DFT results

| Compound | Symmetry | Case | Functional | Remark | Result |
|---|---|---|---|---|---|
| β-CSi | - | Au incorporated on the Si sublattice, spin-polarized, total moment 2 μB at charge state +1 and 3 μB at charge state 0 | HSE06 hybrid DFT | such values missed their lab check | emission FWHM at 0 K for electron capture in charge state +1 0.32 eV |
| alpha-Al2O3 | R-3c | vacancy on the O sublattice next to Ge incorporated on the Al sublattice, spin-polarized, total moment 1 μB at charge state -2 and 0 μB at charge state -3 | DD-r2SCAN | the same atoms are lower as another defect; a lower electronic state was found; such values missed their lab check | full width at half maximum of the emission band at 0 K for hole capture at charge -3 0.64 eV |
| monoclinic HfO2 | P21/c | C on O's site next to Sn on Hf's site, on the O site with 3 Hf neighbours at a mean 2.08 Å, net spin 1 μB at charge +3 and 0 μB at charge +2 | r2SCAN meta-GGA | it has rearranged away from the named sites; one charge is never the lowest (negative U); such values missed their lab check | emission FWHM at 0 K for electron capture in charge state +3 0.58 eV |
| w-AlN | - | Os incorporated on the Al sublattice, spin-polarized, total moment 3 μB at charge state -2 and 2 μB at charge state -3 | r2SCAN meta-GGA | such values missed their lab check | full width at half maximum of the emission band at 0 K for hole capture at charge -3 0.46 eV |